monoclinic V₂MnAg₂Se₆ (No. 12); DFT (r2SCAN); net moment: 0.64 μB/atom
Sr3CrV2O9 (P-3m1); r2SCAN+U; mean Bader basin volume (Sr): 14.9 Å³; mean Bader basin volume (Cr): 7.3 Å³; mean Bader basin volume (V): 6.3 Å³; mean Bader basin volume (O): 11.7 Å³
trigonal Pa₂CH₂ (No. 164); DFT (r2SCAN); unscreened plasma energy of free electrons: 2.64 eV; least unscreened plasma energy over polarisations: 2.59 eV; lowest plasmon: 16.78 eV; sunlight absorbed by an opaque piece: 52 %; daylight through a 10 nm film: 39 %; width of hyperbolic range: 0.00 eV
RbK2Hg2Br7 (I4/mmm); r2SCAN+rVV10; volume: 34.3 Å³/atom
trigonal PuRb₂Cs₃F₉ (No. 164); r2SCAN+U; electrons per atom (filled shells, Pu 5f): 4.6; band centre from the valence band top (filled shells, Pu 5f): -1.17 eV; electrons per atom (filled shells, F 2p): 5.7; band centre from the valence band top (filled shells, F 2p): -2.19 eV
orthorhombic Mo₅V₆Ti (No. 65); DFT (r2SCAN); energy of formation: -0.10 eV/atom
monoclinic AlNi₄Mn (No. 12); DFT (r2SCAN) (remark: metallic, and in good metals electrons carry most of the heat); bulk over shear modulus: 2.36; longitudinal sound speed: 6.05 km/s; transverse sound speed: 3.15 km/s; mean sound speed: 3.52 km/s; Debye temperature: 467 K; minimum lattice thermal conductivity: 1.4 W/(m K)
alpha-copper hypophosphite; r2SCAN+rVV10; electron mass (at 13° from the normal to the bc plane): 7.0 m_e; electron mass (at 13° from c): 8.5 m_e; electron mass (along b): 15 m_e